Computed values

crystal  case  method  remark  result
Ge-doped AlAs (F-43m, 3.4×10²⁰ cm⁻³, 1.56% of As sites substituted)  periodic charge-neutral doping, pristine r2SCAN lattice constants, SOC not included  TASK on r²SCAN geometries  not checked against measurements; its carriers are neither clearly free nor bound; the valence band edge is ill-defined  calculated mean energy of the minority-spin in-gap impurity band above the valence band maximum 0.13 eV; calculated E$_{min}$ − E$_{V}$ for the minority-spin impurity band in the band gap 0.10 eV; calculated energy above E$_{v}$ of the top of the minority-spin impurity band in the band gap 0.20 eV; fractional occupancy of the in-gap impurity band in the minority-spin channel 56 %; Ge-projected weight of the in-gap impurity band (minority spin) 21 %; in-gap IB weight on the NN atoms of Ge (minority spin, ↓) 10 %
P-4m2 phase of GaAlAs$_{2}$ in which oxygen substitutes for 6.25% of the arsenic atoms (1.4×10²¹ dopants per cm³)  ordered alloy, periodic array of neutral dopants, at the undoped r2SCAN lattice, site symmetry mm2, no spin-orbit coupling  HSE06 on r²SCAN geometries  not checked against measurements; another form is close in energy, and other methods may prefer it  calculated mean energy of the minority-spin in-gap impurity band above the valence band maximum 1.91 eV; calculated E$_{min}$ − E$_{V}$ for the minority-spin impurity band in the band gap 1.29 eV; calculated energy above E$_{v}$ of the top of the minority-spin impurity band in the band gap 2.03 eV; fractional occupancy of the in-gap impurity band in the minority-spin channel 0.0 %; O-projected weight of the in-gap impurity band (minority spin) 7 %; in-gap IB weight on the NN atoms of O (minority spin, ↓) 43 %